With DFT-r2SCAN, we obtain for a Ga atom (bonded to 4 O at 1.82 to 1.99 Å) in a-Ga2O3 (quenched sample no. 5, free of defects) (remark: such values missed their lab check; a learned potential made the glass) a ⁷¹Ga quadrupole coupling C_Q (eQV_zz/h) of 21.9 MHz and a quadrupole asymmetry parameter η of 0.51.
With DFT-r2SCAN, we obtain for a Ga atom (bonded to 4 O; 3.23 Å from the defect) at interstitial H (charge -1; as H on metal; nearest metals Ga at 1.6 Å, Zn at 1.8 Å, Ga at 2.9 Å, Ga at 3.2 Å and In at 3.4 Å) in In-Ga-Zn oxide (amorphous, 3:2:1 metal atomic ratio) (remark: such values missed their lab check; a learned potential made the glass; usually not the lowest form at this charge) a ⁷¹Ga quadrupole coupling C_Q (eQV_zz/h) of -21.3 MHz and a quadrupole asymmetry parameter η of 0.09.
Calculations on a Ga atom (bonded to 5 O; 3.56 Å from the defect) at interstitial H (charge +1; as a hydroxyl; nearest metals Ga at 2.3 Å, Ga at 2.4 Å, In at 2.8 Å, Ga at 3.0 Å and Ga at 3.0 Å) in amorphous ternary oxide containing indium and gallium in a mole ratio of 1 to 2 with DFT-r2SCAN (remark: such values missed their lab check; a learned potential made the glass; the sign means little, as η is near 1) yield a ⁷¹Ga quadrupole coupling C_Q (eQV_zz/h) of -9.3 MHz and a quadrupole asymmetry parameter η of 0.99.
Calculations on a Ga atom (bonded to 4 O; 3.07 Å from the defect) at interstitial H (charge -1; as a hydroxyl; nearest metals Zn at 2.4 Å, Ga at 2.4 Å, Zn at 2.4 Å, Zn at 2.7 Å and Ga at 3.1 Å) in In-Ga-Zn oxide (amorphous, 2:1:3 metal atomic ratio) with DFT-r2SCAN (remark: such values missed their lab check; a learned potential made the glass; it may ionize in a larger cell; metals trap two of the electrons, and in HSE06 such forms are almost never as stable as charge +1) yield a ⁷¹Ga quadrupole coupling C_Q (eQV_zz/h) of 12.1 MHz and a quadrupole asymmetry parameter η of 0.77.
Calculations on a Ga atom (bonded to 5 O; 3.96 Å from the defect) at interstitial H (charge +1; as a hydroxyl; nearest metals Ga at 2.4 Å, Ga at 2.5 Å, Ga at 2.7 Å, Ga at 3.1 Å and Ga at 3.4 Å) in amorphous ternary oxide containing gallium and zinc in a mole ratio of 5 to 1 with HSE06 on r2SCAN geometries (remark: such values missed their lab check; a learned potential made the glass; includes a lasting rearrangement of the glass) yield a ⁷¹Ga quadrupole coupling C_Q (eQV_zz/h) of 18.4 MHz.
With HSE06 on r2SCAN geometries, we obtain for a Ga atom (bonded to 5 O at 1.83 to 2.04 Å) in In-Ga-Zn oxide (amorphous, 2:3:1 metal atomic ratio) (quenched sample no. 5, free of defects) (remark: such values missed their lab check; a learned potential made the glass) a ⁷¹Ga quadrupole coupling C_Q (eQV_zz/h) of -13.8 MHz.
With HSE06 on r2SCAN geometries, we obtain for a Ga atom (bonded to 4 O; 2.08 Å from the defect) at an O vacancy (charge +2; the missing O was bonded to 3 Ga; nearest metals Ga at 2.1 Å, Ga at 2.1 Å, Ga at 2.6 Å, Ga at 2.8 Å and Zn at 2.9 Å) in amorphous Ga-Zn oxide (Ga:Zn = 2:1) (remark: such values missed their lab check; a learned potential made the glass) a ⁷¹Ga quadrupole coupling C_Q (eQV_zz/h) of 27.7 MHz.
With DFT-r2SCAN, we obtain for a Ga atom (with a share of the trapped electrons; neighbours O at 1.88, 1.90, 2.05 and 2.14 Å; nearest metal Ga at 2.44 Å; 3.93 Å from the defect) at an O vacancy holding one H (charge -1; as H on metal; the missing O was bonded to 1 In, 2 Ga and 1 Zn; nearest metals Ga at 1.7 Å, Zn at 2.1 Å, In at 2.3 Å, Ga at 2.6 Å and Ga at 3.4 Å) in In-Ga-Zn oxide (amorphous, 1:4:1 metal atomic ratio) (remark: such values missed their lab check; a learned potential made the glass; metals trap two of the electrons, and in HSE06 such forms are almost never as stable as charge +1; includes a lasting rearrangement of the glass) a ⁷¹Ga quadrupole coupling C_Q (eQV_zz/h) of -25.9 MHz and a quadrupole asymmetry parameter η of 0.46.